Simulation summary

With r2SCAN+rVV10, we obtain for a freestanding Hf₀.₅Zr₀.₅O₂ membrane with (100) faces and 6 cation layers, derived from the antipolar orthorhombic Pbca polymorph (indexed with a = 10.0 Å, b = 5.2 Å, c = 5.1 Å, Hf and Zr on alternating planes, each surface with 2 NH in place of O per 27 Å²) (remark: not checked against measurements) an interlayer spacing between cation layers 1 and 2 (numbered from the surface, averaged over both faces) of 2.186 Å, an interlayer spacing between cation layers 2 and 3 (numbered from the surface, averaged over both faces) of 2.691 Å and an interlayer spacing between cation layers 3 and 4 (numbered from the surface, averaged over both faces) of 2.309 Å.
Calculations on the reaction La* + 3 F* + PMe3(g) → La vacancy + LaF3(PMe3)(g) at a top La atom (originally bonded to 9 F) on LaF3(0001) (1.33 nm² cell) with RPBE//r2SCAN+rVV10 (remark: not checked against measurements) yield a net reaction energy per atom removed of 2.42 eV.
With DD-PBE0, we obtain for an interstitial O2 molecule in amorphous In-Ga-Zn oxide (In:Ga:Zn = 10:1:1) (at a site beside a void where it rests at charge 0 as a triplet O2 molecule, with O bonded to In at 2.61 Å, and O bonded to Zn at 2.40 Å, Fermi level at the conduction band minimum, against O2 gas) (remark: a learned potential made the glass; not checked against measurements, and a related check on crystals missed; without dispersion; one site in one model) a defect formation energy, q = 0 of 1.69 eV, a defect formation energy, q = -1 of 0.85 eV and a defect formation energy, q = -2 of 0.15 eV.
Calculations on the pre-reaction complex for the gas-phase reaction HF + Si(O)(OSiH₃)₂ → SiF(OH)(OSiH₃)₂ (singlet; second reactant: a molecular model of a silanone, which is an Si=O; surface modeled: silica) with ωB97X-D3(BJ) yield a distance between the H and F atoms whose bond is broken in the reaction of 0.97 Å, a Mayer bond order of the H–F bond broken in the reaction of 0.84, a H–O separation for the bond created by the reaction of 1.56 Å, a Mayer bond index of the H-O bond that the reaction creates of 0.15, a Si–F separation for the bond created by the reaction of 3.19 Å and a Mayer bond index of the Si-F bond that the reaction creates of 0.04.
Calculations on Pd2Al3 in P-3m1 (0.2 at.% excess Pd) with r2SCAN + transition-state theory with r2SCAN vibrations (remark: this method missed its lab check on diffusion in compounds; a lower path may exist) yield an activation energy for net-transport (non-tracer) diffusion of Pd in the basal plane at 300 °C of 2.21 eV, a base-10 logarithm of the in-plane (basal) diffusion coefficient of Pd for net transport rather than tracer motion, in cm²/s, at 100 °C of -32.5, a base-10 logarithm of the in-plane (basal) diffusion coefficient of Pd for net transport rather than tracer motion, in cm²/s, at 300 °C of -22.1, a base-10 logarithm of the in-plane (basal) diffusion coefficient of Pd for net transport rather than tracer motion, in cm²/s, at 400 °C of -19.2, a D0 of Pd for net transport (not tracer), ⟂ c of 0.002 cm²/s and an activation volume for net-transport (non-tracer) diffusion of Pd in the basal plane of 0.24 atomic volumes.
Calculations on the electron-induced heterolytic cleavage AsHBr → AsH⁺ + Br⁻ in the gas phase with B2GP-PLYP-D3(BJ)//ωB97X-D3(BJ) (remark: not checked against measurements) yield a thermochemical threshold at 0 K of 8.82 eV.
Calculations on the reaction Si-O + NH3 → Si-NH2 + H-O of one molecule with one Si-O bond in SiO₂ in non-crystalline form (attack at Si 4-fold coordinated by O, leaving O 2-fold coordinated by Si with a 157° bond angle, one 1.65 Å bond chosen for low TS and product energies) with r2SCAN+rVV10 (remark: this method missed its lab check on reaction energies; a learned potential made the glass) yield an energy of reaction from the separated gas molecule and glass, negative when energetically favored of -0.32 eV.
Calculations on an O atom (bonded to 1 In, 1 Ga and 2 Zn at 1.95 to 2.27 Å) in amorphous In-Ga-Zn oxide (In:Ga:Zn = 1:1:2) (defect-free, quenched sample 1) with HSE06 on r2SCAN geometries (remark: such values missed their lab check; a learned potential made the glass) yield a ¹⁷O C_Q of 2.43 MHz.
Calculations on the reaction [C2H5O]* + MoCl5 → Cl* + [C2H5O]MoCl4 at a full inhibitor layer of ethanol (bound by EtOH → C2H5O* + ½ H2; 6.7 per nm²) on clean TiN(100) surface (1.78 nm² periodic slab, gas held at 10 Pa) with transition-state theory on rev-vdW-DF2//r2SCAN+rVV10 (remark: not checked against measurements; each molecule is taken to wait as the bound ion; from a constrained structure, not a true saddle; the adsorbed precursor is ionized, so this holds only at about one per cell; with estimated vibrations) yield an activation energy of the reaction from the adsorbed state, from the local Arrhenius slope at 400 °C of 2.21 eV and a log k (base 10, k in s⁻¹) for the surface reaction from the adsorbed state at 400 °C of -5.7.
With HSE06 on r2SCAN geometries, we obtain for a Ga atom (bonded to 5 O at 1.87 to 2.04 Å) in am-InGaZnO₄ (no defects, quench #6) (remark: such values missed their lab check; a learned potential made the glass) a quadrupole interaction constant C_Q of the ⁷¹Ga nucleus of -7.4 MHz.
Calculations on the reaction Mo(cht)(CO)3 → Mo(cht)(CO)2* + CO (Mo(cht)(CO)3 = tricarbonyl(cycloheptatriene)molybdenum) at a full inhibitor layer of aniline (bound by aniline + OH* → C6H6N* + H2O; 4.5 per nm²) on non-crystalline Al₂O₃ with 7.2 surface OH groups per square nanometer (simulation cell cross-section 1.11 nm²) with rev-vdW-DF2//r2SCAN+rVV10 (remark: not checked against measurements; a structure isn't fully relaxed; from a constrained structure, not a true saddle; one patch of a glass that a learned potential made; other bonds change too; the slab has a lower form) yield an apparent barrier (transition state vs. separated reactants) of 8.40 eV, an activation energy from the adsorbed state of 8.91 eV and a transition-state energy difference between the inhibited and uninhibited surfaces (inhibited − uninhibited, each at its best site) of 7.97 eV.
Calculations on gaseous Ru(CO)2(PF3)⁻ (doublet, anion of: dicarbonyl(trifluorophosphine)ruthenium) with ωB97X-D3(BJ) yield a net atomic charge of ruthenium in the Hirshfeld scheme of -0.05 e, a stockholder (Hirshfeld) charge on each carbon monoxide ligand of -0.33 e, a Hirshfeld charge of the trifluorophosphine ligand of -0.29 e, an integrated spin density on the Ru atom (Hirshfeld partitioning) of 0.62, a Hirshfeld spin population on each CO ligand of 0.14 and a Hirshfeld spin population on the trifluorophosphine ligand of 0.11.